{"formula": "β-Ca2SiO4", "sg": "P21/c", "case": "interstitial Cu", "xc": "r2SCAN, against HSE06's band edges", "donor ionization energy [eV]": 1.44, "acceptor level above the VBM [eV]": 5.20, "min(E_T − E_V, E_C − E_T) for the deepest defect level [eV]": 1.95}
{"formula": "BeSiO3", "sg": "Ibam, no. 72", "case": "Cl interstitial defect", "xc": "r2SCAN, against HSE06's band edges", "donor ionization energy [eV]": 5.01, "acceptor level above the VBM [eV]": 3.18, "min(E_T − E_V, E_C − E_T) for the deepest defect level [eV]": 3.18}
{"formula": "BaGeSi5N8", "sg": "Pmn21", "case": "B on Si's site", "xc": "r2SCAN, against HSE06's band edges", "donor ionization energy [eV]": 3.45, "acceptor level above the VBM [eV]": 1.63, "min(E_T − E_V, E_C − E_T) for the deepest defect level [eV]": 1.63}
{"formula": "AgCuWS4", "sg": "I222", "case": "interstitial H", "xc": "r2SCAN+rVV10, against HSE06's band edges", "donor ionization energy [eV]": 1.11, "acceptor level above the VBM [eV]": 2.05, "min(E_T − E_V, E_C − E_T) for the deepest defect level [eV]": 1.11, "ΔE_form(H_i, q = +1) at the VBM [eV]": 0.60}
{"formula": "Lu2Ge2O7", "sg": "P21, no. 4", "case": "Cl interstitial defect", "xc": "r2SCAN, against HSE06's band edges", "donor ionization energy [eV]": 2.84, "min(E_T − E_V, E_C − E_T) for the deepest defect level [eV]": 1.63, "acceptor level above the VBM [eV]": 1.63}
{"formula": "hexagonal GaTe", "case": "H interstitial defect", "xc": "r2SCAN+rVV10, against HSE06's band edges", "donor ionization energy [eV]": 0.65, "acceptor level above the VBM [eV]": 0.24, "min(E_T − E_V, E_C − E_T) for the deepest defect level [eV]": 0.24, "ΔE_form(H_i, q = +1) at the VBM [eV]": 1.48}
{"formula": "pseudowollastonite-type SrSiO3", "case": "N replacing O", "xc": "r2SCAN, against HSE06's band edges", "donor ionization energy [eV]": 6.01, "acceptor level above the VBM [eV]": 2.47, "energy depth of the deepest N-related level [eV]": 2.47}
{"formula": "ordered Cd0.5Zn0.5S", "sg": "Pna21, no. 33", "case": "Li replacing Zn", "xc": "r2SCAN, against HSE06's band edges", "donor ionization energy [eV]": 2.40, "acceptor level above the VBM [eV]": 0.28, "min(E_T − E_V, E_C − E_T) for the deepest defect level [eV]": 0.28}
{"formula": "2H-SiC", "sg": "P63mc, no. 186", "case": "H interstitial defect", "xc": "r2SCAN, against HSE06's band edges", "donor ionization energy [eV]": 1.37, "acceptor level above the VBM [eV]": 1.79, "min(E_T − E_V, E_C − E_T) for the deepest defect level [eV]": 1.37, "ΔE_form(H_i, q = +1) at the VBM [eV]": 1.42}
{"formula": "Bi2W2O9", "sg": "Pbcn, no. 60", "case": "Cl interstitial defect", "xc": "r2SCAN, against HSE06's band edges", "donor ionization energy [eV]": 1.68, "acceptor level above the VBM [eV]": 1.89, "min(E_T − E_V, E_C − E_T) for the deepest defect level [eV]": 1.68}
{"formula": "GeS2", "sg": "Ibam, no. 72", "case": "P replacing S", "xc": "r2SCAN+rVV10, against HSE06's band edges", "donor ionization energy [eV]": 1.87, "acceptor level above the VBM [eV]": 2.06, "min(E_T − E_V, E_C − E_T) for the deepest defect level [eV]": 1.16, "acceptor-related emission peak energy [eV]": 1.73, "classical carrier capture barrier ΔE_b [eV]": 2.27}
{"formula": "CuHgBe2InTe5", "sg": "P21, no. 4", "case": "H interstitial defect", "xc": "r2SCAN, against HSE06's band edges", "donor ionization energy [eV]": 0.87, "min(E_T − E_V, E_C − E_T) for the deepest defect level [eV]": 0.72, "acceptor level above the VBM [eV]": 0.72, "ΔE_form(H_i, q = +1) at the VBM [eV]": 1.11}
{"formula": "Cu3ScS3", "sg": "P-31m, no. 162", "case": "H interstitial defect", "xc": "r2SCAN, against HSE06's band edges", "donor ionization energy [eV]": 0.78, "min(E_T − E_V, E_C − E_T) for the deepest defect level [eV]": 0.78, "acceptor level above the VBM [eV]": 1.21, "ΔE_form(H_i, q = +1) at the VBM [eV]": 0.97}
{"formula": "KCaAgSnO4", "sg": "P21/c, no. 14", "case": "Pd replacing Ag", "xc": "r2SCAN+rVV10, against HSE06's band edges", "donor ionization energy [eV]": 2.10, "acceptor level above the VBM [eV]": 1.98, "min(E_T − E_V, E_C − E_T) for the deepest defect level [eV]": 0.96, "acceptor-related emission peak energy [eV]": 1.62, "classical carrier capture barrier ΔE_b [eV]": 1.83}
{"formula": "1T-Sc2CCl2", "case": "H interstitial defect", "xc": "a hydrogen-like model (on r2SCAN+rVV10's band mass)", "remark": "a hydrogen-like estimate", "donor ionization energy [eV]": 0.03, "min(E_T − E_V, E_C − E_T) for the deepest defect level [eV]": 0.03}
{"formula": "Li2BaGeS4", "sg": "I-42m", "case": "P on S's site", "xc": "r2SCAN, against HSE06's band edges", "donor ionization energy [eV]": 2.65, "acceptor level above the VBM [eV]": 1.62, "min(E_T − E_V, E_C − E_T) for the deepest defect level [eV]": 1.62, "classical carrier capture barrier ΔE_b [eV]": 0.76}
{"formula": "LiLa3SiS7", "sg": "P63, no. 173", "case": "P replacing S", "xc": "r2SCAN, against HSE06's band edges", "donor ionization energy [eV]": 1.99, "acceptor level above the VBM [eV]": 0.96, "min(E_T − E_V, E_C − E_T) for the deepest defect level [eV]": 0.96}
{"formula": "two-layer pseudowollastonite (CaSiO3)", "case": "N replacing O", "xc": "r2SCAN, against HSE06's band edges", "donor ionization energy [eV]": 4.78, "acceptor level above the VBM [eV]": 2.28, "energy depth of the deepest N-related level [eV]": 2.28}
{"formula": "TiGe2O6", "sg": "P321, no. 150", "case": "F interstitial defect", "xc": "r2SCAN, against HSE06's band edges", "donor ionization energy [eV]": 1.61, "acceptor level above the VBM [eV]": 2.56, "min(E_T − E_V, E_C − E_T) for the deepest defect level [eV]": 1.61}
{"formula": "olivine-type BeAl2O4", "case": "F interstitial defect", "xc": "r2SCAN, against HSE06's band edges", "donor ionization energy [eV]": 4.96, "acceptor level above the VBM [eV]": 3.36, "min(E_T − E_V, E_C − E_T) for the deepest defect level [eV]": 3.36}
{"formula": "Bi6SeO12", "sg": "R-3, no. 148", "case": "Pb replacing Bi", "xc": "r2SCAN, against HSE06's band edges", "donor ionization energy [eV]": 1.88, "min(E_T − E_V, E_C − E_T) for the deepest defect level [eV]": 1.15, "acceptor transition level of the dopant relative to the valence-band maximum [eV]": 1.15}
{"formula": "Ga3BAs4", "sg": "Pmn21, no. 31", "case": "H interstitial defect", "xc": "r2SCAN, against HSE06's band edges", "donor ionization energy [eV]": 1.18, "acceptor level above the VBM [eV]": 0.25, "min(E_T − E_V, E_C − E_T) for the deepest defect level [eV]": 0.25, "ΔE_form(H_i, q = +1) at the VBM [eV]": 1.69}
{"formula": "P3O6N", "sg": "P-62c, no. 190", "case": "H interstitial defect", "xc": "r2SCAN, against HSE06's band edges", "donor ionization energy [eV]": 2.51, "acceptor level above the VBM [eV]": 3.67, "min(E_T − E_V, E_C − E_T) for the deepest defect level [eV]": 2.51, "E_f(H_i⁺) at the VBM referenced to H2(g) [eV]": -2.19}
{"formula": "Bi3NbO7", "sg": "C2221", "case": "interstitial H", "xc": "r2SCAN, against HSE06's band edges", "donor ionization energy [eV]": 0.43, "min(E_T − E_V, E_C − E_T) for the deepest defect level [eV]": 0.43, "acceptor level above the VBM [eV]": 2.61, "E_f(H_i⁺) at the VBM referenced to H2(g) [eV]": -1.50}
{"formula": "Cu2ZnSiSe4", "sg": "P-42m, no. 111", "case": "H interstitial defect", "xc": "r2SCAN, against HSE06's band edges", "donor ionization energy [eV]": 0.45, "acceptor level above the VBM [eV]": 0.72, "min(E_T − E_V, E_C − E_T) for the deepest defect level [eV]": 0.45, "E_f(H_i⁺) at the VBM referenced to H2(g) [eV]": 1.19}
{"formula": "BaTe", "sg": "Cmcm", "case": "interstitial H", "xc": "r2SCAN, against HSE06's band edges", "remark": "relaxed again to a volume 8% larger than its try's", "donor ionization energy [eV]": 1.03, "acceptor level above the VBM [eV]": 0.99, "min(E_T − E_V, E_C − E_T) for the deepest defect level [eV]": 0.99, "ΔE_form(H_i, q = +1) at the VBM [eV]": 0.84}
{"formula": "Ag3AsS4", "sg": "Pmn21, no. 31", "case": "P replacing S", "xc": "r2SCAN, against HSE06's band edges", "donor ionization energy [eV]": 1.06, "min(E_T − E_V, E_C − E_T) for the deepest defect level [eV]": 0.51, "acceptor level above the VBM [eV]": 1.11, "classical carrier capture barrier ΔE_b [eV]": 0.76, "acceptor-related emission peak energy [eV]": 0.87}
{"formula": "AgCdBeAlS4", "sg": "I-4, no. 82", "case": "Pd replacing Ag", "xc": "r2SCAN+rVV10, against HSE06's band edges", "donor ionization energy [eV]": 2.44, "acceptor level above the VBM [eV]": 2.14, "min(E_T − E_V, E_C − E_T) for the deepest defect level [eV]": 1.01, "acceptor-related emission peak energy [eV]": 1.73, "classical carrier capture barrier ΔE_b [eV]": 1.80}
{"formula": "CuHgBeAlTe4", "sg": "I-4, no. 82", "case": "H interstitial defect", "xc": "r2SCAN, against HSE06's band edges", "donor ionization energy [eV]": 1.06, "acceptor level above the VBM [eV]": 0.77, "min(E_T − E_V, E_C − E_T) for the deepest defect level [eV]": 0.77, "ΔE_form(H_i, q = +1) at the VBM [eV]": 1.12}
{"formula": "BeGa2SiN4", "sg": "I-4", "case": "interstitial Na", "xc": "r2SCAN, against HSE06's band edges", "donor ionization energy [eV]": 0.43, "min(E_T − E_V, E_C − E_T) for the deepest defect level [eV]": 0.43}
{"formula": "Hf3GeO8", "sg": "P-1, no. 2", "case": "Cu interstitial defect", "xc": "r2SCAN, against HSE06's band edges", "donor ionization energy [eV]": 1.57, "min(E_T − E_V, E_C − E_T) for the deepest defect level [eV]": 2.25, "acceptor level above the VBM [eV]": 3.87}
{"formula": "ordered BeTe0.5Se0.5", "sg": "Pna21, no. 33", "case": "H interstitial defect", "xc": "r2SCAN, against HSE06's band edges", "donor ionization energy [eV]": 2.41, "acceptor level above the VBM [eV]": 1.05, "min(E_T − E_V, E_C − E_T) for the deepest defect level [eV]": 1.05, "ΔE_form(H_i, q = +1) at the VBM [eV]": 1.29}